Calculated properties

PBE gives iron tantalum sulfide (FeTaS4) (Cmmm, orthorhombic) (+1% biaxial strain in the (001) plane) a mean density of states in a window of roughly ±0.4 eV centred on E_F of 0.639 states/eV per atom, a largest atomic spin magnetic moment of 1.450 Bohr magnetons, an E_strain of 1.636 meV per atom and an average in-plane normal stress (+ tensile, − compressive) of 1.432 GPa.
LDA predicts that the Ba-Hf-Ni-Al compound BaHfNi4Al6 (P6/mmm, hexagonal) has a mean density of states in a window of roughly ±0.4 eV centred on E_F of 0.586 states/eV per atom.
PBE predicts that ordered TaW1.5Mo0.5N3 (Amm2, orthorhombic) (+4.5% uniaxial strain along [010]) has a mean density of states in a window of roughly ±0.4 eV centred on E_F of 0.490 states/eV per atom, an E_strain of 32.65 meV per atom and a stress along the uniaxial loading direction (positive for tension) of 21.38 GPa.
RPBE predicts that ZrTaTi6Si8 (Pmm2) has a mean density of states in a window of roughly ±0.4 eV centred on E_F of 0.605 states/eV per atom.
r2SCAN gives gold indium palladium antimonide (Au4In2Pd3Sb3) (P3m1, trigonal) a mean density of states in a window of roughly ±0.4 eV centred on E_F of 0.418 states/eV per atom.
PBEsol gives the Hf-Au-Ag-Al compound Hf4AuAgAl6 (C2/m, monoclinic) (remark: doubtful: the average over energy may be far from the value at the Fermi level itself, and can even change the other way) a mean density of states in a window of roughly ±0.4 eV centred on E_F of 0.654 states/eV per atom.
PBEsol predicts that LaB12Sn (P4/mmm, tetragonal) has a mean density of states in a window of roughly ±0.4 eV centred on E_F of 0.095 states/eV per atom.
PBE+D3 gives B1 InN (started as Cmcm) a mean density of states in a window of roughly ±0.4 eV centred on E_F of 0.042 states/eV per atom.